Relaxed structures from a DFT study of these cases:
- TiBr4 adsorbed on a full inhibitor layer of butanethiol (bound by BuSH → C4H9S* + ½ H2; 5.7 per nm²) on bare Ru(0001)
- the reaction [C4H9S]* + TiBr4 → Br* + [C4H9S]TiBr3 at a full inhibitor layer of butanethiol (bound by BuSH → C4H9S* + ½ H2; 5.7 per nm²) on bare Ru(0001)
- TiBr4 adsorbed on a full inhibitor layer of butanethiol (bound by BuSH → C4H9S* + ½ H2; 5.7 per nm²), less one molecule per cell, on bare Ru(0001)
- the reaction [C4H9S]* + TiBr4 → Br* + [C4H9S]TiBr3 at a full inhibitor layer of butanethiol (bound by BuSH → C4H9S* + ½ H2; 5.7 per nm²), less one molecule per cell, on bare Ru(0001)
- the reaction TiBr4 → TiBr4* (between the inhibitors) at a full inhibitor layer of butanethiol (bound by BuSH → C4H9S* + ½ H2; 5.7 per nm²), less one molecule per cell, on bare Ru(0001)

They can include metastable forms and reference structures, such as a clean host or a free molecule. Learned potentials proposed many of the starting structures, and made any amorphous part.

A slab (Br4C32H72Ru100S8Ti, net moment 0.6 μB), relaxed in r2SCAN+rVV10 with the first 50 atoms held:
217
Lattice="13.485 0 0 -6.7425 11.6784 0 0 0 30" pbc="T T F"
Ru 0 1.557 6
Ru 2.697 1.557 6
Ru 5.394 1.557 6
Ru 8.091 1.557 6
Ru 10.788 1.557 6
Ru -1.349 3.893 6
Ru 1.348 3.893 6
Ru 4.045 3.893 6
Ru 6.742 3.893 6
Ru 9.439 3.893 6
Ru -2.697 6.229 6
Ru 0 6.229 6
Ru 2.697 6.229 6
Ru 5.394 6.229 6
Ru 8.091 6.229 6
Ru -4.046 8.564 6
Ru -1.349 8.564 6
Ru 1.348 8.564 6
Ru 4.045 8.564 6
Ru 6.742 8.564 6
Ru -5.394 10.9 6
Ru -2.697 10.9 6
Ru 0 10.9 6
Ru 2.697 10.9 6
Ru 5.394 10.9 6
Ru 1.348 0.779 8.126
Ru 4.045 0.779 8.126
Ru 6.742 0.779 8.126
Ru 9.439 0.779 8.126
Ru 12.136 0.779 8.126
Ru 0 3.114 8.126
Ru 2.697 3.114 8.126
Ru 5.394 3.114 8.126
Ru 8.091 3.114 8.126
Ru 10.788 3.114 8.126
Ru -1.349 5.45 8.126
Ru 1.348 5.45 8.126
Ru 4.045 5.45 8.126
Ru 6.742 5.45 8.126
Ru 9.439 5.45 8.126
Ru -2.697 7.786 8.126
Ru 0 7.786 8.126
Ru 2.697 7.786 8.126
Ru 5.394 7.786 8.126
Ru 8.091 7.786 8.126
Ru -4.046 10.121 8.126
Ru -1.349 10.121 8.126
Ru 1.348 10.121 8.126
Ru 4.045 10.121 8.126
Ru 6.742 10.121 8.126
Ru 0.009 1.545 10.247
Ru 5.389 1.556 10.241
Ru 10.79 1.558 10.234
Ru -1.362 3.889 10.245
Ru 6.737 3.9 10.249
Ru -2.702 6.24 10.213
Ru -0.004 6.225 10.235
Ru 5.401 6.233 10.248
Ru -4.045 8.573 10.234
Ru -1.355 8.554 10.249
Ru 4.05 8.56 10.233
Ru 0.005 10.907 10.247
Ru 2.705 10.907 10.245
Ru 2.684 1.562 10.261
Ru 8.093 1.552 10.253
Ru 1.358 3.886 10.254
Ru 4.041 3.89 10.258
Ru 9.442 3.893 10.252
Ru 2.698 6.23 10.261
Ru 8.094 6.233 10.257
Ru 1.352 8.558 10.251
Ru 6.743 8.567 10.262
Ru -5.39 10.909 10.255
Ru -2.707 10.903 10.251
Ru 5.397 10.896 10.252
Ru 9.427 0.749 12.33
Ru 12.18 0.749 12.334
Ru 1.344 0.772 12.31
Ru 4.014 0.766 12.326
Ru 6.776 0.777 12.321
Ru 0.008 3.119 12.318
Ru 5.407 3.103 12.318
Ru 10.794 3.099 12.321
Ru 8.076 3.16 12.314
Ru 4.042 5.42 12.325
Ru 9.434 5.428 12.312
Ru -1.357 5.453 12.29
Ru 1.325 5.466 12.312
Ru 6.749 5.462 12.286
Ru -2.701 7.764 12.311
Ru 0.006 7.792 12.326
Ru 2.694 7.768 12.321
Ru 5.429 7.762 12.339
Ru 8.067 7.784 12.33
Ru -1.341 10.119 12.307
Ru 1.324 10.123 12.312
Ru 4.051 10.115 12.316
Ru -4.052 10.165 12.341
Ru 6.751 10.167 12.293
Ru 2.698 3.141 12.367
S 5.379 1.499 14.015
S 10.821 1.507 14.018
S 4.051 8.546 13.998
S -4.004 8.593 14.013
S -0.158 4.646 14.055
S 0.025 9.321 14.065
S 3.589 4.282 14.315
S 8.642 4.416 14.255
H 7.515 6.445 14.977
H 6.533 5.014 15.347
H 2.35 6.151 15.264
C 7.546 5.424 15.368
H -1.928 4.149 15.539
H 5.801 10.046 15.537
C 2.617 5.154 15.623
C -0.931 4.558 15.719
H 0.315 11.506 15.734
C 11.271 1.284 15.789
C 4.943 1.443 15.801
H 3.899 1.767 15.835
H 1.704 4.575 15.757
C 4.141 8.729 15.819
C -3.636 8.818 15.802
H -2.56 9.008 15.826
H 11.336 0.203 15.921
H 12.283 1.692 15.862
H -1.669 6.566 15.86
C 0.477 9.378 15.851
H 1.949 10.946 15.884
H 1.24 8.607 15.981
H -4.158 10.893 15.99
H 4.988 0.384 16.073
H 6.234 8.454 16.13
H 3.341 9.425 16.079
H 3.914 7.749 16.241
C 5.498 9.256 16.238
H -5.502 9.788 16.159
H 5.727 3.351 16.326
H -0.336 3.841 16.291
H -3.835 7.849 16.27
C 0.932 10.771 16.256
H 10.063 2.944 16.448
C -0.986 5.905 16.408
H 0.003 6.377 16.376
H -0.417 9.068 16.401
C -4.454 9.933 16.428
H 6.885 2.046 16.528
C 5.83 2.316 16.664
H 9.243 5.598 16.663
H 9.373 1.374 16.792
C 10.316 1.93 16.774
C 8.173 5.373 16.753
H 4.349 5.707 16.796
C 3.399 5.171 16.923
H 8.109 4.353 17.148
H 3.66 4.143 17.193
H 7.623 7.366 17.324
Br 1.385 1.953 17.669
C 7.534 6.351 17.728
C 5.481 9.812 17.661
H 4.785 10.657 17.691
H 6.459 6.149 17.79
H 2.381 6.839 17.841
C 0.841 10.999 17.765
H -2.399 5.245 17.898
C -1.416 5.728 17.861
H 6.459 10.24 17.89
H 7.793 0.374 17.973
H -2.127 9.902 17.964
C -4.302 9.964 17.951
C 5.432 2.212 18.135
H 11.844 2.597 18.125
H 1.617 5.284 18.117
C 2.591 5.784 18.065
H -0.192 10.831 18.082
H -2.825 11.518 18.135
C 10.946 1.969 18.166
H 4.352 2.366 18.229
H -2.179 7.728 18.207
H 11.3 0.971 18.441
H -0.726 5.034 18.351
H -4.495 8.964 18.356
H 1.608 9.067 18.42
H 2.82 10.348 18.352
C -2.946 10.47 18.413
H -5.073 10.615 18.369
H 5.616 1.198 18.496
H 4.122 8.353 18.535
C -1.448 7.037 18.633
H -0.471 7.528 18.61
C 1.778 10.133 18.593
H 5.95 4.233 18.704
C 5.096 8.805 18.733
H 5.827 8.001 18.798
H 7.249 3.063 18.951
C 6.169 3.209 19.013
H 9.648 3.491 19.003
C 8.162 6.296 19.114
H 9.234 6.504 19.062
C 10.01 2.488 19.244
H 9.141 1.836 19.359
C 3.294 5.656 19.408
H 4.284 6.119 19.386
H -2.839 10.402 19.497
H 8.038 5.309 19.564
H 3.427 4.604 19.674
H -1.712 6.877 19.68
H 5.041 9.283 19.712
H 1.643 10.315 19.661
H 7.716 7.028 19.789
Ti 1.13 1.916 20.069
H 5.874 3.107 20.059
H 10.518 2.541 20.209
H 2.719 6.125 20.208
Br 13.257 0.057 20.628
Br 0.145 3.935 20.834
Br 3.258 1.719 21.088

A slab (Br4C32H72Ru100S8Ti), relaxed in r2SCAN+rVV10 with the first 50 atoms held:
217
Lattice="13.485 0 0 -6.7425 11.6784 0 0 0 30" pbc="T T F"
Ru 0 1.557 6
Ru 2.697 1.557 6
Ru 5.394 1.557 6
Ru 8.091 1.557 6
Ru 10.788 1.557 6
Ru -1.349 3.893 6
Ru 1.348 3.893 6
Ru 4.045 3.893 6
Ru 6.742 3.893 6
Ru 9.439 3.893 6
Ru -2.697 6.229 6
Ru 0 6.229 6
Ru 2.697 6.229 6
Ru 5.394 6.229 6
Ru 8.091 6.229 6
Ru -4.046 8.564 6
Ru -1.349 8.564 6
Ru 1.348 8.564 6
Ru 4.045 8.564 6
Ru 6.742 8.564 6
Ru -5.394 10.9 6
Ru -2.697 10.9 6
Ru 0 10.9 6
Ru 2.697 10.9 6
Ru 5.394 10.9 6
Ru 1.348 0.779 8.126
Ru 4.045 0.779 8.126
Ru 6.742 0.779 8.126
Ru 9.439 0.779 8.126
Ru 12.136 0.779 8.126
Ru 0 3.114 8.126
Ru 2.697 3.114 8.126
Ru 5.394 3.114 8.126
Ru 8.091 3.114 8.126
Ru 10.788 3.114 8.126
Ru -1.349 5.45 8.126
Ru 1.348 5.45 8.126
Ru 4.045 5.45 8.126
Ru 6.742 5.45 8.126
Ru 9.439 5.45 8.126
Ru -2.697 7.786 8.126
Ru 0 7.786 8.126
Ru 2.697 7.786 8.126
Ru 5.394 7.786 8.126
Ru 8.091 7.786 8.126
Ru -4.046 10.121 8.126
Ru -1.349 10.121 8.126
Ru 1.348 10.121 8.126
Ru 4.045 10.121 8.126
Ru 6.742 10.121 8.126
Ru 8.092 1.543 10.217
Ru 5.389 1.551 10.232
Ru 10.789 1.559 10.229
Ru 1.353 3.889 10.232
Ru 4.045 3.895 10.242
Ru 6.73 3.906 10.223
Ru -2.7 6.228 10.234
Ru 5.394 6.244 10.231
Ru -1.345 8.559 10.233
Ru 1.356 8.556 10.249
Ru 4.049 8.567 10.227
Ru 6.739 8.577 10.234
Ru -2.708 10.893 10.236
Ru 0 10.893 10.24
Ru 2.706 10.893 10.213
Ru 5.403 10.9 10.231
Ru 0.003 1.538 10.261
Ru 2.686 1.547 10.258
Ru -1.36 3.912 10.282
Ru 9.469 3.919 10.274
Ru -0.023 6.209 10.287
Ru 2.688 6.228 10.259
Ru 8.109 6.219 10.269
Ru -4.057 8.572 10.267
Ru -5.396 10.898 10.273
Ru 12.122 0.741 12.348
Ru 4.068 0.774 12.291
Ru 6.782 0.774 12.282
Ru 9.445 0.759 12.251
Ru 0.011 3.128 12.281
Ru 5.402 3.081 12.293
Ru 8.078 3.094 12.267
Ru 10.779 3.063 12.342
Ru 2.716 3.154 12.313
Ru 4.046 5.443 12.296
Ru 6.738 5.435 12.287
Ru 1.361 5.453 12.302
Ru -2.695 7.833 12.284
Ru 0.028 7.801 12.277
Ru 2.671 7.764 12.324
Ru 5.393 7.798 12.313
Ru 8.034 7.819 12.315
Ru -1.303 10.082 12.295
Ru 1.343 10.111 12.295
Ru 4.042 10.098 12.313
Ru 6.748 10.145 12.344
Ru 1.352 0.833 12.378
Ru -3.983 10.115 12.38
Ru -1.302 5.404 12.575
Ru 9.376 5.427 12.57
S 5.424 1.515 14.017
S -2.705 6.459 14.043
S 3.989 8.568 14.049
S 10.643 1.429 14.076
S 7.854 4.519 14.076
S 0.095 9.949 14.248
S -0.134 4.3 14.261
S 3.595 4.341 14.273
Ti -5.758 10.587 14.534
Br 7.498 8.032 14.787
Br 1.508 1.339 14.856
Br -3.33 10.145 14.873
H -0.618 7.784 15.113
H 1.143 7.919 15.078
C 0.22 8.45 15.33
H 2.704 11.426 15.263
H 8.679 1.326 15.41
C 9.629 0.796 15.509
H -0.857 2.385 15.503
H 1.691 5.021 15.618
H 2.971 6.233 15.621
C -0.964 3.45 15.7
H -2.022 3.698 15.665
C 2.766 5.165 15.71
H 3.981 1.755 15.843
C 5.073 1.752 15.805
C 7.421 4.847 15.843
H 6.328 4.902 15.816
C -2.679 6.128 15.871
C 3.875 8.983 15.86
H 4.283 9.993 15.928
H 5.426 2.758 16.039
H 10.169 5.252 15.99
H -1.646 5.841 16.064
H 7.798 5.848 16.054
H 2.802 9.011 16.066
H -1.422 11.395 16.418
H -4.09 7.627 16.514
H 7.592 2.834 16.614
H 5.692 8.135 16.584
C 5.641 0.709 16.74
H 6.736 0.705 16.703
H 4.346 7.02 16.657
H -2.419 8.096 16.693
H 11.325 0.616 16.808
C -3.104 7.251 16.789
C 4.628 8.064 16.802
C 0.204 8.905 16.782
C 10.293 0.981 16.852
C 7.916 3.848 16.865
H 9.011 3.827 16.881
H 0.915 9.729 16.919
Br 6.842 10.72 16.911
H 0.709 3.4 17.033
H 3.098 3.465 16.963
C -0.298 3.832 17.008
C 3.32 4.539 16.983
H 4.415 4.615 16.982
H -0.778 9.32 17.028
H 10.343 2.044 17.096
H -0.162 4.917 17.065
H 1.541 7.38 17.444
H -0.142 6.932 17.552
C 0.554 7.762 17.721
H 2.741 10.858 17.7
C 9.552 0.241 17.962
H 8.521 0.605 18.019
H 4.051 0.983 18.154
C 5.147 0.978 18.162
H -1.142 2.272 18.224
C -1.081 3.363 18.232
H -2.111 3.736 18.159
H 6.296 4.136 18.245
C 7.386 4.241 18.245
C -3.129 6.769 18.239
H 1.702 5.119 18.285
C 2.793 5.122 18.29
H 9.714 5.883 18.313
C 4.416 8.467 18.26
H 7.581 5.306 18.416
H 3.094 6.169 18.378
H 4.615 9.537 18.362
H 5.454 1.983 18.473
H -2.129 6.442 18.545
H 3.37 8.313 18.551
H 6.389 7.939 18.946
H -4.637 8.186 18.881
H -1.458 10.63 18.904
H 5.225 6.617 19.066
H 7.788 2.354 19.241
C 5.35 7.697 19.183
C -3.64 7.853 19.179
C 0.538 8.152 19.191
H -2.989 8.731 19.154
C -1.1 11.627 19.167
H -0.008 11.584 19.194
H 11.269 0.034 19.263
C 10.236 0.388 19.314
H 3.002 3.292 19.437
C 7.989 3.42 19.374
H 9.074 3.55 19.41
H 1.18 9.018 19.374
C -0.466 3.831 19.543
C 3.3 4.342 19.497
H -0.471 8.417 19.519
H 10.261 1.434 19.63
H 4.392 4.367 19.554
H -0.396 4.923 19.582
H 0.541 3.43 19.67
H 0.892 7.334 19.823
H 2.977 11.495 20.088
H 5.292 0.174 20.176
H -3.691 7.499 20.211
H 5.178 7.943 20.233
H 7.585 3.719 20.343
H -1.063 3.505 20.397
H 2.91 4.751 20.431

A slab (Br4C32H72Ru100S8Ti), relaxed in r2SCAN+rVV10 with the first 50 atoms held:
217
Lattice="13.485 0 0 -6.7425 11.6784 0 0 0 30" pbc="T T F"
Ru 0 1.557 6
Ru 2.697 1.557 6
Ru 5.394 1.557 6
Ru 8.091 1.557 6
Ru 10.788 1.557 6
Ru -1.349 3.893 6
Ru 1.348 3.893 6
Ru 4.045 3.893 6
Ru 6.742 3.893 6
Ru 9.439 3.893 6
Ru -2.697 6.229 6
Ru 0 6.229 6
Ru 2.697 6.229 6
Ru 5.394 6.229 6
Ru 8.091 6.229 6
Ru -4.046 8.564 6
Ru -1.349 8.564 6
Ru 1.348 8.564 6
Ru 4.045 8.564 6
Ru 6.742 8.564 6
Ru -5.394 10.9 6
Ru -2.697 10.9 6
Ru 0 10.9 6
Ru 2.697 10.9 6
Ru 5.394 10.9 6
Ru 1.348 0.779 8.126
Ru 4.045 0.779 8.126
Ru 6.742 0.779 8.126
Ru 9.439 0.779 8.126
Ru 12.136 0.779 8.126
Ru 0 3.114 8.126
Ru 2.697 3.114 8.126
Ru 5.394 3.114 8.126
Ru 8.091 3.114 8.126
Ru 10.788 3.114 8.126
Ru -1.349 5.45 8.126
Ru 1.348 5.45 8.126
Ru 4.045 5.45 8.126
Ru 6.742 5.45 8.126
Ru 9.439 5.45 8.126
Ru -2.697 7.786 8.126
Ru 0 7.786 8.126
Ru 2.697 7.786 8.126
Ru 5.394 7.786 8.126
Ru 8.091 7.786 8.126
Ru -4.046 10.121 8.126
Ru -1.349 10.121 8.126
Ru 1.348 10.121 8.126
Ru 4.045 10.121 8.126
Ru 6.742 10.121 8.126
Ru 8.091 1.543 10.217
Ru 5.389 1.551 10.231
Ru 10.789 1.559 10.229
Ru 1.353 3.89 10.232
Ru 4.045 3.895 10.242
Ru 6.73 3.906 10.223
Ru -2.7 6.228 10.234
Ru 5.394 6.244 10.231
Ru -1.346 8.559 10.233
Ru 1.356 8.557 10.249
Ru 4.05 8.567 10.228
Ru 6.739 8.576 10.234
Ru -2.708 10.893 10.235
Ru 0 10.893 10.24
Ru 2.706 10.893 10.212
Ru 5.403 10.901 10.229
Ru 0.003 1.537 10.261
Ru 2.685 1.547 10.258
Ru -1.36 3.912 10.282
Ru 9.468 3.919 10.274
Ru -0.023 6.209 10.287
Ru 2.688 6.229 10.258
Ru 8.11 6.219 10.269
Ru -4.057 8.572 10.267
Ru -5.396 10.898 10.274
Ru 12.123 0.742 12.347
Ru 4.068 0.774 12.29
Ru 6.782 0.774 12.282
Ru 9.445 0.759 12.251
Ru 0.011 3.128 12.28
Ru 5.401 3.082 12.293
Ru 8.077 3.093 12.268
Ru 10.779 3.063 12.342
Ru 2.715 3.154 12.313
Ru 4.046 5.442 12.295
Ru 6.738 5.435 12.288
Ru 1.361 5.453 12.302
Ru -2.696 7.832 12.284
Ru 0.028 7.8 12.277
Ru 2.67 7.765 12.323
Ru 5.393 7.798 12.313
Ru 8.035 7.819 12.316
Ru -1.303 10.082 12.295
Ru 1.342 10.112 12.296
Ru 4.042 10.099 12.313
Ru 6.747 10.145 12.345
Ru 1.352 0.832 12.378
Ru -3.984 10.115 12.38
Ru -1.302 5.404 12.575
Ru 9.376 5.427 12.569
S 5.423 1.517 14.015
S -2.705 6.458 14.044
S 3.987 8.57 14.048
S 10.642 1.431 14.076
S 7.854 4.518 14.077
S 0.094 9.954 14.249
S -0.132 4.3 14.26
S 3.595 4.343 14.273
Ti -5.757 10.588 14.534
Br 7.491 8.033 14.787
Br 1.51 1.339 14.856
Br -3.331 10.142 14.872
H -0.627 7.792 15.112
H 1.135 7.92 15.079
C 0.214 8.455 15.33
H 2.69 11.439 15.267
H 8.68 1.347 15.414
C 9.625 0.807 15.512
H -0.855 2.387 15.505
H 1.692 5.03 15.618
H 2.977 6.237 15.619
C -0.962 3.453 15.7
H -2.02 3.701 15.663
C 2.768 5.171 15.709
H 3.987 1.775 15.844
C 5.078 1.759 15.804
C 7.417 4.846 15.843
H 6.324 4.894 15.815
C -2.682 6.13 15.873
C 3.866 8.99 15.857
H 4.267 10.003 15.924
H 5.443 2.761 16.036
H 10.163 5.255 15.993
H -1.651 5.842 16.07
H 7.787 5.851 16.052
H 2.793 9.013 16.06
H -1.451 11.402 16.424
H -4.094 7.632 16.506
H 7.591 2.838 16.628
H 5.685 8.156 16.592
C 5.638 0.709 16.736
H 6.732 0.682 16.683
H 4.346 7.032 16.66
H -2.423 8.103 16.677
H 11.319 0.608 16.811
C -3.107 7.259 16.783
C 4.621 8.078 16.804
C 0.198 8.909 16.782
C 10.292 0.988 16.853
H 9.012 3.833 16.883
C 7.916 3.854 16.871
H 0.914 9.728 16.921
Br 6.838 10.718 16.911
H 0.707 3.4 17.036
H 3.094 3.471 16.965
C -0.297 3.837 17.008
C 3.319 4.544 16.983
H 4.414 4.618 16.983
H -0.782 9.331 17.027
H 10.357 2.051 17.092
H -0.156 4.922 17.059
H 1.522 7.374 17.445
H -0.164 6.94 17.551
C 0.538 7.764 17.721
H 2.713 10.881 17.71
C 9.539 0.264 17.966
H 8.514 0.645 18.019
H 4.076 1.042 18.17
C 5.172 0.995 18.164
H -1.154 2.289 18.227
C -1.085 3.379 18.232
H -2.112 3.759 18.157
C -3.129 6.796 18.239
H 6.301 4.154 18.254
C 7.391 4.257 18.25
H 1.701 5.128 18.282
C 2.792 5.131 18.289
H 9.711 5.915 18.331
C 4.396 8.485 18.259
H 7.587 5.323 18.414
H 3.093 6.177 18.374
H 4.589 9.556 18.358
H 5.52 1.988 18.472
H -2.128 6.469 18.546
H 3.349 8.326 18.542
H -4.629 8.225 18.874
H -1.508 10.643 18.904
H 6.366 7.972 18.965
H 5.21 6.643 19.079
H -2.979 8.777 19.107
C 5.327 7.724 19.194
C -3.627 7.899 19.163
C 0.523 8.153 19.191
H -0.014 11.534 19.168
C -1.103 11.624 19.161
H 11.248 0.03 19.275
C 10.223 0.409 19.318
H 7.798 2.376 19.257
H 2.996 3.304 19.442
C 7.997 3.443 19.383
H 9.082 3.574 19.417
H 1.177 9.01 19.377
C -0.468 3.846 19.543
C 3.297 4.354 19.498
H -0.482 8.432 19.516
H 10.273 1.456 19.624
H 4.389 4.377 19.555
H -0.392 4.936 19.58
H 0.536 3.438 19.671
H 0.863 7.33 19.824
H 2.949 11.536 20.097
H 5.315 0.184 20.176
H -3.659 7.571 20.204
H 5.142 7.972 20.24
H -1.068 3.524 20.397
H 7.594 3.747 20.35
H 2.908 4.767 20.431

A slab (C32H72Ru100S8), relaxed in r2SCAN+rVV10 with the first 50 atoms held:
212
Lattice="13.485 0 0 -6.7425 11.6784 0 0 0 27.5" pbc="T T F"
Ru 0 1.557 6
Ru 2.697 1.557 6
Ru 5.394 1.557 6
Ru 8.091 1.557 6
Ru 10.788 1.557 6
Ru -1.349 3.893 6
Ru 1.348 3.893 6
Ru 4.045 3.893 6
Ru 6.742 3.893 6
Ru 9.439 3.893 6
Ru -2.697 6.229 6
Ru 0 6.229 6
Ru 2.697 6.229 6
Ru 5.394 6.229 6
Ru 8.091 6.229 6
Ru -4.046 8.564 6
Ru -1.349 8.564 6
Ru 1.348 8.564 6
Ru 4.045 8.564 6
Ru 6.742 8.564 6
Ru -5.394 10.9 6
Ru -2.697 10.9 6
Ru 0 10.9 6
Ru 2.697 10.9 6
Ru 5.394 10.9 6
Ru 1.348 0.779 8.126
Ru 4.045 0.779 8.126
Ru 6.742 0.779 8.126
Ru 9.439 0.779 8.126
Ru 12.136 0.779 8.126
Ru 0 3.114 8.126
Ru 2.697 3.114 8.126
Ru 5.394 3.114 8.126
Ru 8.091 3.114 8.126
Ru 10.788 3.114 8.126
Ru -1.349 5.45 8.126
Ru 1.348 5.45 8.126
Ru 4.045 5.45 8.126
Ru 6.742 5.45 8.126
Ru 9.439 5.45 8.126
Ru -2.697 7.786 8.126
Ru 0 7.786 8.126
Ru 2.697 7.786 8.126
Ru 5.394 7.786 8.126
Ru 8.091 7.786 8.126
Ru -4.046 10.121 8.126
Ru -1.349 10.121 8.126
Ru 1.348 10.121 8.126
Ru 4.045 10.121 8.126
Ru 6.742 10.121 8.126
Ru 2.686 1.544 10.235
Ru 0.014 1.566 10.24
Ru 5.38 1.561 10.228
Ru 8.083 1.561 10.227
Ru 10.785 1.569 10.249
Ru -1.358 3.879 10.24
Ru 9.44 3.891 10.238
Ru -2.696 6.241 10.245
Ru -0.002 6.232 10.234
Ru 8.082 6.228 10.236
Ru 4.045 8.55 10.243
Ru -4.052 8.569 10.231
Ru 6.741 8.562 10.249
Ru -2.7 10.903 10.248
Ru 0.004 10.906 10.242
Ru 2.706 10.898 10.233
Ru 1.343 3.899 10.256
Ru 4.045 3.894 10.253
Ru 6.739 3.901 10.255
Ru 2.677 6.239 10.276
Ru 5.399 6.23 10.255
Ru -1.336 8.549 10.292
Ru 1.344 8.555 10.266
Ru -5.401 10.911 10.252
Ru 5.396 10.895 10.251
Ru 1.342 0.781 12.299
Ru 4.015 0.763 12.316
Ru 6.766 0.787 12.292
Ru 9.425 0.78 12.296
Ru 12.176 0.802 12.348
Ru -0.007 3.08 12.282
Ru 2.649 3.118 12.319
Ru 5.413 3.13 12.323
Ru 8.112 3.139 12.31
Ru 10.827 3.136 12.304
Ru -1.359 5.435 12.29
Ru 1.352 5.437 12.316
Ru 4.024 5.423 12.345
Ru 9.424 5.418 12.308
Ru 6.729 5.477 12.287
Ru -2.729 7.773 12.316
Ru 5.401 7.77 12.348
Ru 8.058 7.772 12.32
Ru -1.358 10.141 12.301
Ru 1.331 10.122 12.299
Ru 6.755 10.144 12.285
Ru -4.071 10.169 12.332
Ru 4.045 10.158 12.326
Ru 2.749 7.787 12.36
Ru -0.018 7.806 12.551
S 10.774 0.092 14.019
S 5.406 1.478 13.997
S -4.174 8.636 14.041
S 9.032 4.134 14.231
S -0.427 6.191 14.212
S 0.172 9.496 14.158
S 3.297 4.144 14.281
S 4.125 8.174 14.251
H 7.686 5.93 15.124
H 6.878 4.357 15.302
H -2.572 6.425 15.276
H -4.951 11.05 15.26
H 1.195 3.783 15.406
C 7.826 4.887 15.428
H 4.826 6.222 15.547
H -1.565 7.859 15.545
H 2.086 9.179 15.541
C 2.057 4.414 15.639
H 1.716 5.449 15.629
C -1.576 6.766 15.569
H 7.505 8.711 15.577
C 5.019 1.072 15.744
C -4.926 8.964 15.714
C 1.025 9.003 15.731
C 4.192 7.085 15.758
H 0.871 7.928 15.841
H -1.586 11.667 15.804
C 3.961 11.667 15.843
H 3.955 1.298 15.853
H 3.17 6.741 15.921
H 10.331 2.09 16.078
C -4.745 10.41 16.129
H 4.684 10.897 16.127
H 2.954 11.31 16.078
H 12.017 1.635 16.236
H -4.469 8.256 16.412
H -3.7 10.59 16.404
C 10.997 1.326 16.493
H 6.931 1.636 16.55
H 5.703 2.895 16.637
H 1.026 1.232 16.756
C 5.867 1.817 16.751
C 8.362 4.777 16.842
H 5.741 8.121 16.838
H 0.693 10.847 16.789
H 2.958 2.969 16.947
H -1.311 5.132 16.94
H 9.368 5.212 16.884
C -1.149 6.217 16.915
C 4.671 7.908 16.942
H 4.169 8.883 16.926
C 0.515 9.774 16.931
C 2.711 4.036 16.957
H -0.572 9.652 17.019
H 6.778 10.607 16.978
H 8.474 3.718 17.11
H 3.664 4.57 17.056
H -0.073 6.366 17.055
C -5.67 10.809 17.275
H 7.295 6.505 17.547
C 1.225 0.604 17.63
H 6.467 4.986 17.808
C 7.452 5.464 17.852
H -2.969 6.74 17.944
H 2.243 0.819 17.964
C 10.833 1.252 18.009
H -1.723 7.966 18.027
H 0.871 3.842 18.064
C -1.891 6.883 18.072
H 2.275 9.442 18.12
H 9.797 0.977 18.244
C 5.515 1.384 18.172
C 1.838 4.347 18.168
H 1.618 5.42 18.184
C 1.193 9.295 18.212
H -5.475 10.186 18.157
H 5.646 0.3 18.257
H 4.452 1.577 18.348
H 10.573 3.382 18.309
H 4.856 6.26 18.323
C 4.401 7.253 18.292
H 1.041 8.213 18.307
H 11.459 0.443 18.406
H 0.542 0.906 18.427
H 3.322 7.096 18.401
H -1.252 2.827 18.507
C 11.188 2.565 18.693
H 7.413 1.95 19.058
C 6.342 2.094 19.232
H 6.149 3.168 19.22
C 7.988 5.419 19.277
H 8.93 5.967 19.359
C -1.455 6.351 19.43
C 4.922 8.094 19.45
H 6.003 8.237 19.371
H 0.863 11.072 19.411
H 2.667 2.863 19.518
C 2.501 3.943 19.478
H -1.63 5.275 19.503
H 4.46 9.086 19.45
C 0.685 9.995 19.464
H 3.473 4.432 19.587
H 8.181 4.391 19.593
H -0.387 6.522 19.591
H -0.391 9.843 19.589
H 11.041 2.511 19.774
H 7.283 5.861 19.984
H 6.113 1.726 20.235
H -1.997 6.834 20.246
H 1.891 4.218 20.341
H 4.713 7.628 20.415
H 1.181 9.618 20.359
